Ag1 Ir1 La2 [P2_1/m]
functional: r2SCAN meta-GGA
shear modulus: 15.8 GPa
Young's modulus: 43.2 GPa
Poisson coefficient: 0.37
ρ_calc: 8.91 g/cm^3
bulk modulus (K): 53.1 GPa
elastic anisotropy index Aᵁ: 1.3

Ta5Nb4Fe [P4/mmm]
functional: r2SCAN meta-GGA
NN Ta–Fe separation: 2.74 angstrom
NN Ta–Nb separation: 2.83 angstrom